Calculated properties

MS0 gives In₄PAs₂Sb (R3m) an E_f of -0.20 eV per atom.

r2SCAN+D3(BJ) gives Pb2Zn3CdO6 (C2) (remark: doubtful: it includes the strain energy of another functional's geometry) an E_f of -1.34 eV per atom.

vdW-DF-cx gives Ta₃GaC₂ (tantalum gallium carbide) (P6₃/mmc) (remark: doubtful: it includes the strain energy of another functional's geometry) an E_f of -0.67 eV per atom.

LDA gives Ag₂Si (silver silicide) (Immm) an E_f of 0.18 eV per atom.

SevenNet-l3i5 (machine-learned potential) gives Nd2Ni2Ga (Immm) an E_f of -0.49 eV per atom.

AM05 predicts that In₂Au₃As₅ (indium gold arsenide) (R3m) (remark: doubtful: it includes the strain energy of another functional's geometry) has an E_f of 0.13 eV per atom.

MACE-MPA-0 (machine-learned potential) gives the Ti-Zr compound TiZr₄ (R-3m) an E_f of 0.11 eV per atom.

LDA gives BeCdGeS₂O₂ (C2) an E_f of -1.37 eV per atom.

AM05 gives La₂Ga₃C (lanthanum gallium carbide) (Imm2) (remark: doubtful: it includes the strain energy of another functional's geometry) an E_f of -0.28 eV per atom.

GGA-PBEsol predicts that V2Cu3Zn (P4/mmm) has an E_f of 0.05 eV per atom.

SOGGA gives SnPbGe3Si3 (Pm) an E_f of 0.17 eV per atom.

LDA gives Hf3ZrC (Pm-3m) an E_f of -0.28 eV per atom.